DFT results

[HISS] Zn on Ga's site with added H near the interface of Si3N4 on the polar faces of GaN, 3.5 Å from the Si3N4/Ga-face GaN(0001) interface (interface 1), on the GaN side (remark: one site in one model; its depth differs with its charge; not checked against measurements): binding energy Eb referenced to an isolated H atom, positive for a bound state, with the defect charge unchanged at 0 = 4.80 eV, H binding energy Eb (free-atom reference, EF at the GaN VBM, positive = bound) = 4.80 eV, hydrogen binding energy referenced to the isolated atom (Fermi energy at the center of the GaN bandgap, positive if favorable) = 3.76 eV, H removal energy referenced to the free atom at EF = Ev + Eg of GaN (positive if bound) = 1.73 eV
[r²SCAN] C on Si's site with added H near the interface of SiO2 on 4H-SiC(11-20), 6.8 Å into the 4H-SiC from interface 1 (remark: one site in one model; not checked against measurements): binding energy Eb referenced to an isolated H atom, positive for a bound state, with the defect charge unchanged at 0 = 1.78 eV, binding energy relative to an isolated H atom (positive if bound) with the Fermi level at the 4H-SiC valence band maximum = 2.86 eV, E_bind(H) (isolated-atom reference, exothermic positive, EF at midgap of 4H-SiC) = 1.78 eV, hydrogen binding energy referenced to the isolated atom in the n-type limit (Fermi energy at the CBM of 4H-SiC, positive if favorable) = 2.12 eV